DFT results

compound	system	functional	remark	result
polar orthorhombic (Pca21) Hf0.5Zr0.5O2 with Si on 6.25% of the cation sites	(111) film at 0% biaxial strain, one quasi-random Hf15Zr15Si2O64 cell	r2SCAN+rVV10	-	ρ 7.957 g cm⁻³; effective frequency of the polar lattice vibrations 294 cm⁻¹
pseudomorphic Ru on Ni(111)	-	r2SCAN+rVV10	this method missed its lab check on wetting	incremental formation energy per atom of layer 1 vs. unstrained bulk metal (negative values indicate wetting) 0.83 eV; ΔE per atom for adding monolayer 2 from unstrained bulk metal 0.70 eV; ΔE per atom for adding monolayer 3 from unstrained bulk metal 0.77 eV; change in surface energy on adding the first monolayer, relative to the bulk metal 2.57 J m-2; −E_ads per atom for the first monolayer, relative to free atoms (positive = bound) 5.84 eV; ΔE_bury per atom (first ML beneath one substrate layer) 0.04 eV
CpH on the Al/Ni-terminated NiAl(110) surface	-	RPBE//rev-vdW-DF2	the same calculation in rev-vdW-DF2 missed its lab check	energy of adsorption (negative = exothermic) 0.51 eV; ΔE_f [CH4(g)/H2(g) reference] 7.01 eV
isolated system of one neutral lithium atom and one neutral lead atom	lowest electronic state obtained, classical binary collision, repulsive part of the potential only, lithium on lead at rest, incident energy in the lab frame	scalar-relativistic r2SCAN	not checked against measurements	stopping cross section due to elastic nuclear collisions at 103 eV 16.0 eV Å²; stopping cross section due to elastic nuclear collisions at 310 eV 25.5 eV Å²; stopping cross section due to elastic nuclear collisions at 1033 eV 37.2 eV Å²; stopping cross section due to elastic nuclear collisions at 3100 eV 46.8 eV Å²